Compound; Case; Functional; Remark; Result
hydroxylated (101) face of α-cristobalite SiO2 with 4.9 OH nm⁻² present as single silanols; "band of the Si-O stretch of OH bonded to Si (mixed with the motion of the slab's own bonds; the lower in wavenumber of 2 such; one mode per cell) at the reacting site after the step O-H* + SiMe2(NMe2)2 → O-SiMe(NMe2)2* + CH4, simulation cell of 1.6 nm²"; rev-vdW-DF2; the product may have lower forms; mean bond length ⟨r⟩ of the stretching bonds 1.646 Å
clean Si(111)-2×2 with adatoms; band of the symmetric Si-H stretch of SiH2 bonded to C and Si (one mode per cell) at the reacting site after the step SiH3CH3(g) → SiH2CH3* + H* (at an adatom and the nearest rest atom (bare Si and bare Si)), 1.5 nm² cell; PBEsol; the product may have lower forms; mean bond length ⟨r⟩ of the stretching bonds 1.504 Å
(0001) face of beta-Si3N4 carrying 6.0 NH2 sites and 6.0 NH sites per nm²; "band of the symmetric N-H stretch of weakly hydrogen-bonded NH2 bonded to Si (the higher in wavenumber of 2 such; 3 modes per cell) at the reacting site after the step N-H* + MoCl5 → N-MoCl4* + HCl, simulation cell of 1.5 nm²"; r2SCAN+rVV10; the product may have lower forms; "mean bond length ⟨r⟩ of the stretching bonds 1.011 Å; longitudinal Cartesian force constant between the bonded atoms 42.0 eV/Å²; hydrogen-bond length from H to Cl or N 2.54 Å"